Calculated properties

- m-ZrO2, hydrogen-vacancy pair (H_{i}–V_{O}), charge -2, spin 1/2, on the O site with 4 Zr at a mean 2.21 Å, about C1 symmetry, nucleus: O with 3 Zr at 2.05 to 2.15 Å, 5.19 Å from the atom with the most spin: r2SCAN on HSE06 geometries eQV_zz/h at the ¹⁷O nucleus -0.83 MHz, atomic spin population (Voronoi partitioning) 0.009 electrons
- initially bare bixbyite In2O3(111), after adsorbing 1.7 HCl per nm², removal of one surface atom as H2O(g), 1.78 nm² cell: r2SCAN+rVV10 (remark: not checked against measurements; an upper bound) energy of removal at the most favourable site found, using surface ligands where any are needed 2.77 eV
- an O vacancy holding one H in amorphous In-Ga-Zn oxide (In:Ga:Zn = 1:1:4), charge -1, with H bonded to Zn at 1.63 Å, Ga at 1.85 Å, and 2.50 Å from the nearest O: r2SCAN (remark: a learned potential made the glass; this method's wavenumbers just missed their lab check) highest hydrogen mode frequency, harmonic 1526 cm^-1, net charge on H by Bader partitioning -0.47 e
- In-Ga-Zn oxide (amorphous, 10:1:1 metal atomic ratio), Zn atom (neighbours O at 1.96, 2.04, 2.07, 2.07 and 2.39 Å; nearest metal In at 2.97 Å; 2.18 Å from the defect) at interstitial H (charge +1; as a hydroxyl; nearest metals Zn at 2.2 Å, In at 2.5 Å, In at 2.6 Å, In at 2.7 Å and In at 2.9 Å): r2SCAN ΔSCF (remark: not checked against measurements; a learned potential made the glass; without the cell's charged background, about 0.2 eV higher per unit of positive charge) Zn 2p XPS binding energy shift vs. the mean over Zn atoms in the defect-free film 0.15 eV
- gas-phase reaction GaEt3(NCMe) → GaEt3 + MeCN, NCMe: acetonitrile: CCSD(T)//PBE0-D3(BJ) enthalpy of bond dissociation at 298 K 46.4 kJ/mol
- gas-phase reaction RuO4 + Si(NH2)(OSiH3)3 → RuO3(OSi(OSiH3)3)(NH2), second reactant: a molecular model of an amino group on oxide; surface modeled: silicon oxynitride: PW6B95-D3(BJ) on a saddle from the learned potential OrbMol-v2 (remark: not checked against measurements; DFT didn't confirm this saddle) electronic energy of the transition state for step 1 of 2 on the singlet pathway relative to the separated reactants 9.8 kJ/mol
- F adatom on the Ru(0001) surface with an initial NH areal density of 9.8 nm⁻², 1.02 nm² cell: rev-vdW-DF2 (remark: the layer rearranges into a higher form than its reference, and a lower one may exist) shortest F-Ru distance (adsorbate F, surface Ru) 2.02 angstrom
- complex of one oxygen vacancy and 2 hydrogen atoms near the a-HfO2/a-In2O3 interface, 2.4 Å into the amorphous In2O3 from interface 1: HSE06 (remark: one site in one model; a lower structure may be missing; the passivant doesn't stay bonded at the defect; a nearby site is lower; a lower state of another sort isn't counted; not checked against measurements) energy gained by binding 2 separate interstitial H atoms from 4.9 Å into a-In2O3 (positive if bound), EF at the top of the a-In2O3 valence band -2.19 eV, EB (bound if positive) relative to 2 separate interstitial H atoms at 4.9 Å in a-In2O3, for EF = E_midgap(a-In2O3) -2.19 eV, EB (bound if positive) relative to 2 separate interstitial H atoms at 4.9 Å in a-In2O3, for EF = E_CBM(a-In2O3) -2.19 eV
- diamond (C), substitutional magnesium (Mg_{C}), charge +1, 3 unpaired electrons: PBEsol (remark: from a small supercell, whose images affect the defect strongly) smallest eigenvalue of the on-site force-constant matrix of Mg 22.6 eV/Å², on-site force constant of Mg along the intermediate principal axis 24.0 eV/Å², on-site IFC of Mg (stiffest axis) 24.0 eV/Å²
- wurtzite AlN with 16.7% La on the cation sublattice, (0001) film at +2% biaxial strain, one quasi-random Al40La8N48 cell: r2SCAN (remark: not checked against measurements) √(C33^D/ρ) 8.54 km s⁻¹
- 12.5 cat.% Al + 6.25 cat.% Ce co-doped tetragonal Hf0.5Zr0.5O2 (P42/nmc) with compensating O vacancies on 3.12% of O sites, stress-free, one quasi-random Hf13Zr13Al4Ce2O62 cell: r2SCAN+rVV10 (remark: the tetragonal cell is distorted, and is tetragonal only on average) cell volume normalized per cation site 33.46 Å3
- gaseous Ge(O)Me, name: methyloxogermanium: ωB97M-V//ωB97X-D3(BJ) (remark: spin-contaminated) energy of the relaxed cation relative to the cation at the neutral geometry -1.02 eV
- polar orthorhombic Hf0.5Zr0.5O2 (S.G. 29, Pca21), 3.12% O site vacancies, uncompensated, (001) film at +2% biaxial strain, one quasi-random Hf16Zr16O62 cell: r2SCAN+rVV10 cell volume normalized per cation site 34.27 Å3, mean polar shift of the anions from ideal fluorite positions 0.289 angstrom, average in-plane normal stress, (σ1 + σ2)/2, tension positive 8.4 GPa
- β-Si3N4(0001) with 6.0 NH2/nm² and 6.0 NH/nm², band of the symmetric N-H stretch of NH2 bonded to Mo (one mode per cell) at the reacting site after the step N-MoF5* + NH3 → N-MoF4(NH2)* + HF (earlier: MoF6 binds at N-H and loses F as HF; one surface proton had also moved), 1.5 nm² cell: PBEsol (remark: the product may have lower forms) avg. bond length (stretching bonds) 1.022 angstrom
- hydroxylated monoclinic HfO2(-111) with 2.3×10¹⁴ cm⁻² terminal and 2.3×10¹⁴ cm⁻² bridging OH groups, reaction O-MoCl4* + H2O → O-MoCl3(OH)* + HCl (co-reactant's ligand exchange; following O-H* + MoCl5 → O-MoCl4* + HCl; the grafted Mo is bonded to two O of the surface), 1.31 nm² cell: transition-state theory on ωB97M-V//r2SCAN+rVV10 (remark: r2SCAN+rVV10 missed its lab check on barriers; a higher saddle may lie on the way; the barrier may be largely the molecule's release from another site) log10 of the number of barrier crossings per second per free site from the gas at 1 Torr, 300 °C -5.2, log10 of the number of barrier crossings per second per free site from the gas at 1 Torr, 400 °C -4.1, log10[k(100 °C)/s⁻¹], starting from the adsorbed state -14.8, log10[k(200 °C)/s⁻¹], starting from the adsorbed state -8.9, log10[k(300 °C)/s⁻¹], starting from the adsorbed state -5.1, log10[k(400 °C)/s⁻¹], starting from the adsorbed state -2.4
- rock salt GaN with Sc on 16.7% of the cation sites, stress-free, one quasi-random Ga40Sc8N48 cell: PBEsol (remark: the same calculation in r2SCAN+rVV10 missed its lab check) ΔE relative to wurtzite 571.5 meV per formula unit
- gaseous Nb(O)Me2, name: dimethyloxoniobium: CCSD(T)//ωB97X-D3(BJ) (remark: not checked against measurements) vertical ionisation energy (VIE) 7.55 eV, adiabatic ionization energy (AIE) 7.33 eV, vertical electron affinity (VEA) 0.92 eV
- fcc Cu, substitutional tantalum (Ta_{Cu}): r2SCAN (remark: the same calculation in PBEsol missed its lab check) defect relaxation volume 7.9 Å3, dE_f/dε for biaxial strain in the (111) plane, tension positive -103 meV/%, formation energy change per unit tensile strain under [100] uniaxial stress -14 meV/%
- Al(N(CH3)3)_ads → Al_ads + N(CH3)3_ads on Al3Ta(110) (Al termination): optB88-vdW//rev-vdW-DF2 (remark: the same calculation in rev-vdW-DF2 missed its lab check) forward activation barrier from the adsorbed reactant 0.19 eV
- Au1 Bi1 Ca1 [No. 186], r2SCAN structure: r2SCAN + SOC (remark: without dispersion, so weakly bound layers or chains may lie too far apart; its Fermi surface is small, so slight doping could change this greatly) ρ₀λ product along a (constant mean free path approximation) 148 ×10⁻¹⁶ Ω m², c-axis ρ₀λ figure of merit in the constant-mean-free-path approximation 240 ×10⁻¹⁶ Ω m², ρ0λ from the directionally averaged conductivity in the constant-mean-free-path approximation 169 ×10⁻¹⁶ Ω m²
- clean MgO(100) slab, surface O atom (bonded to H and 5 Mg; donating an H bond to Cl; 0.1 Å above the adsorbate-free surface's top heavy atom) beside reacted HCl (split into Cl (on Mg) and H (on O)), coverage 0.71 per nm²: r2SCAN+rVV10 (remark: other products may be lower) O–H bond length 1.01 angstrom, minimum O–Mg bond length 2.09 angstrom, longest O–Mg bond 2.35 angstrom, H-to-acceptor separation in the H bond donated to chlorine 1.92 angstrom
- amorphous Al2SiO5 network, over 5 cells of 112 atoms: r2SCAN+rVV10 (remark: a learned potential made the glass) computed median energy gap at the Gamma point, counting tail states 4.51 eV
- Ca5Pt3 [I4/mcm], r2SCAN structure: LAK ballistic conductance per unit area across the (001) plane 0.261 ×10¹⁵ S/m², ballistic conductance per unit area across the (100) plane 0.201 ×10¹⁵ S/m², ballistic conductance per unit area across the (110) plane 0.200 ×10¹⁵ S/m², ballistic conductance per unit area across the (101) plane 0.244 ×10¹⁵ S/m², ballistic conductance per unit area across the (111) plane 0.233 ×10¹⁵ S/m²
- Mo(cyclo[CCHCHCHCHCH]) adsorbed on Mo/N-terminated β-Mo2N(001): rev-vdW-DF2 (remark: this method missed its lab check) formation energy E_f with respect to solid molybdenum and gaseous CH4 and H2 6.54 eV